We ran HSE on monoclinic Ba<sub>3</sub>Pt<sub>2</sub>O<sub>7</sub> (Cc) and found that its computed E<sub>gap</sub> is 0.66 eV.